With DFT-LDA, we obtain for substitutional Si on the Sb site (Si$_\text{Sb}$) in La$_{3}$SbO$_{3}$ (P$\bar{1}$, no. 2) (on 1 of 4 sublattice sites) (remark: doubtful) a net spin magnetic moment per cell of 0.002 μ_B and a maximum local spin moment of 0.000 μ_B.

With DFT (PBEsol), we obtain for Pt substituting for Hg in beta-HgS (F-43m) (1 in 16) (remark: doubtful: the moment doesn't fit the electron count, so bands are partly filled on this k-mesh) a net spin magnetic moment per cell of 0.511 μ_B and a maximum local spin moment of 0.165 μ_B.

Calculations on a neutral Co vacancy in MnIr2Co (P4/mmm) (32-atom cell) with HSE03 yield a net spin magnetic moment per cell of 43.2 μ_B and a maximum local spin moment of 3.916 μ_B.

With HSE06+D3(BJ), we obtain for substitutional Li on the W site (Li$_\text{W}$) in 2H-tungsten diselenide (on 1 of 18 sublattice sites) (remark: doubtful) a net spin magnetic moment per cell of 1 μ_B.

With r²SCAN+rVV10, we obtain for substitutional Bi on the Hf site (Bi$_\text{Hf}$) in beta-hafnium molybdate (C2/c, no. 15) (on 1 of 4 sublattice sites) a net spin magnetic moment per cell of 1 μ_B and a maximum local spin moment of 0.152 μ_B.

Calculations on Ag substituting for Zn in ZnSeO3 (Pnma) (1 in 8) with r²SCAN+D3(BJ) yield a net spin magnetic moment per cell of 1 μ_B and a maximum local spin moment of 0.445 μ_B.

With r²SCAN+rVV10, we obtain for substitutional Hf on the Ta site (Hf$_\text{Ta}$) in TaMnPt$_{2}$ (P4/mmm, no. 123) (on 1 of 8 sublattice sites) a net spin magnetic moment per cell of 16.73 μ_B and a maximum local spin moment of 3.150 μ_B.

Calculations on a neutral Al vacancy in Na2H4AlO4Cl (P4/nmm) (48-atom cell) with DFT (r2SCAN) (remark: doubtful: the cell isn't fully relaxed) yield a net spin magnetic moment per cell of 1 μ_B and a maximum local spin moment of 0.353 μ_B.

With DFT-LDA, we obtain for P substituting for O (site 5 of 6) in Bi2Ti4O11 (P-1) (1 in 22) a net spin magnetic moment per cell of 1 μ_B and a maximum local spin moment of 0.343 μ_B.

With PBEsol+D3(BJ), we obtain for a neutral As-site vacancy (V$_\text{As}$) (site 1 of 3) in GaAl$_{6}$P$_{4}$As$_{3}$ (R3m, no. 160) (cell size N$_{atoms}$ = 42) (remark: doubtful: the moment doesn't fit the electron count, so bands are partly filled on this k-mesh) a net spin magnetic moment per cell of 0.750 μ_B and a maximum local spin moment of 0.066 μ_B.

With DFT (r2SCAN), we obtain for a neutral Hg-site vacancy (V$_\text{Hg}$) in Hg$_{2}$NiTeO$_{6}$ (R$\bar{3}$, no. 148) (cell size N$_{atoms}$ = 40) (remark: not the ground state) a net spin magnetic moment per cell of 9.991 μ_B and a maximum local spin moment of 1.829 μ_B.

With DFT-LDA, we obtain for a neutral Br-site vacancy (V$_\text{Br}$) (5-fold site) in Na$_{2}$SnBr$_{4}$ (Cmmm, no. 65) (cell size N$_{atoms}$ = 28) a net spin magnetic moment per cell of 1 μ_B and a maximum local spin moment of 0.656 μ_B.

Calculations on substitutional Ag on the Mg site (Ag$_\text{Mg}$) in magnesium oxide (on 1 of 16 sublattice sites) with LAK yield a net spin magnetic moment per cell of 1 μ_B and a maximum local spin moment of 0.441 μ_B.

With r²SCAN+rVV10, we obtain for a neutral Cr-site vacancy (V$_\text{Cr}$) in Ca$_{2}$CrNbO$_{6}$ (P2$_{1}$/c, no. 14) (cell size N$_{atoms}$ = 40) (remark: not the ground state) a net spin magnetic moment per cell of 6 μ_B and a maximum local spin moment of 1.798 μ_B.

Calculations on substitutional Mo on the In site (Mo$_\text{In}$) in InSiTe$_{3}$ (P$\bar{3}$1m, no. 162) (on 1 of 6 sublattice sites) with DFT-LDA yield a net spin magnetic moment per cell of 2.913 μ_B and a maximum local spin moment of 1.921 μ_B.

With DFT-LDA, we obtain for a neutral Hf vacancy in HfSeH2 (R3m) (32-atom cell) (remark: doubtful) a net spin magnetic moment per cell of 0.444 μ_B and a maximum local spin moment of 0.133 μ_B.

With GAM, we obtain for a neutral N-site vacancy (V$_\text{N}$) (site 2 of 5) in ordered Ga$_{0.125}$Al$_{0.875}$N (Fmm2, no. 42) (cell size N$_{atoms}$ = 64) a net spin magnetic moment per cell of 1 μ_B and a maximum local spin moment of 0.125 μ_B.

Calculations on substitutional Mo on the Cu site (Mo$_\text{Cu}$) in delafossite copper gallium oxide (R$\bar{3}$m, no. 166) (with 25% molybdenum) with DFT (r2SCAN) yield a net spin magnetic moment per cell of 4.984 μ_B.

With DFT (r2SCAN), we obtain for Ag substituting for Cu (site 2 of 2) in Cu3V2O8 (P21/c) (1 in 6) (remark: not the ground state) a net spin magnetic moment per cell of 4 μ_B and a maximum local spin moment of 0.670 μ_B.

Calculations on substitutional B on the Si site (B$_\text{Si}$) in magnesium metasilicate post-perovskite (Cmcm, no. 63) (on 1 of 12 sublattice sites) with DFT (r2SCAN) yield a net spin magnetic moment per cell of 1 μ_B and a maximum local spin moment of 0.505 μ_B.

Calculations on substitutional S on the Cl site (S$_\text{Cl}$) in Rb$_{2}$ZrClBr$_{5}$ (I4mm, no. 107) (on 1 of 4 sublattice sites) with DFT (r2SCAN) yield a net spin magnetic moment per cell of 1 μ_B and a maximum local spin moment of 0.559 μ_B.

With DFT-LDA, we obtain for substitutional In on the Pb site (In$_\text{Pb}$) in PbBiO$_{2}$F (P2$_{1}$/m, no. 11) (on 1 of 6 sublattice sites) a net spin magnetic moment per cell of 1 μ_B and a maximum local spin moment of 0.462 μ_B.

Calculations on Mn substituting for Ge (site 2 of 2) in Ge3N4 (P31c) (1 in 12) with r²SCAN+rVV10 yield a net spin magnetic moment per cell of 3 μ_B and a maximum local spin moment of 2.493 μ_B.

Calculations on a neutral Na-site vacancy (V$_\text{Na}$) in NaCaCoH$_{6}$ (F$\bar{4}$3m, no. 216) (cell size N$_{atoms}$ = 36) with r²SCAN+rVV10 yield a net spin magnetic moment per cell of 1 μ_B and a maximum local spin moment of 0.289 μ_B.

With DFT (r2SCAN), we obtain for neutral interstitial Cs (Cs$_\text{i}$) in Cs$_{4}$AuBr$_{3}$ (Cmmm, no. 65) (cell size N$_{atoms}$ = 32) a net spin magnetic moment per cell of 1 μ_B and a maximum local spin moment of 0.048 μ_B.

With hybrid DFT (HSE06), we obtain for a neutral Ge-site vacancy (V$_\text{Ge}$) (site 2 of 6) in Ge$_{11}$Si (P1, no. 1) (cell size N$_{atoms}$ = 36) (remark: doubtful) a net spin magnetic moment per cell of 0.250 μ_B and a maximum local spin moment of 0.116 μ_B.

Calculations on a neutral O-site vacancy (V$_\text{O}$) (next to 1 Ti and 1 Zr) in Ba$_{2}$ZrTiO$_{6}$ (P4mm, no. 99) (cell size N$_{atoms}$ = 30) with DFT (r2SCAN) (remark: doubtful: the moment doesn't fit the electron count, so bands are partly filled on this k-mesh) yield a net spin magnetic moment per cell of 1.694 μ_B and a maximum local spin moment of 0.217 μ_B.

Calculations on substitutional Sb on the Zn site (Sb$_\text{Zn}$) (next to 4 Te) in ordered ZnS$_{0.2}$Te$_{0.8}$ (Cm, no. 8) (on 1 of 25 sublattice sites) with r²SCAN+D3(BJ) yield a net spin magnetic moment per cell of 1 μ_B and a maximum local spin moment of 0.393 μ_B.

With DFT (PBEsol), we obtain for I substituting for S (site 1 of 2) in GaPO2S2 (P1) (1 in 12) a net spin magnetic moment per cell of 1 μ_B and a maximum local spin moment of 0.131 μ_B.

With SCAN+rVV10, we obtain for substitutional Hg on the B site (Hg$_\text{B}$) in cubic boron nitride (on 1 of 27 sublattice sites) a net spin magnetic moment per cell of 1 μ_B and a maximum local spin moment of 0.166 μ_B.

Calculations on substitutional Li on the Ge site (Li$_\text{Ge}$) in α-cristobalite germanium dioxide (on 1 of 8 sublattice sites) with DFT (PBEsol) yield a net spin magnetic moment per cell of 1 μ_B and a maximum local spin moment of 0.364 μ_B.

Calculations on substitutional Sn on the vanadium site (Sn$_\text{V}$) in rhombohedral vanadium sesquioxide (on 1 of 16 sublattice sites) with HSE12 yield a net spin magnetic moment per cell of 31 μ_B and a maximum local spin moment of 1.833 μ_B.